DFT results

| Compound | System | Method | Remark | Adsorption energy per H2O relative to the bare film (negative if favorable) [eV] |
|---|---|---|---|---|
| a free-standing (001) film of 6 cation layers cut from polar orthorhombic (Pca21) Hf0.5Zr0.5O2 | polar axis c, Hf and Zr in alternate planes, with 3 H2O taken up on each face per 26 Å² cell, faces named by its polarization as cut | one-shot HSE06 on r²SCAN+rVV10 orbitals and geometries | the same calculation in r2SCAN+rVV10 missed its lab check; the film left that phase as it relaxed, and what it became depends on the search; rough, as the bare film leaves this phase | -0.862 |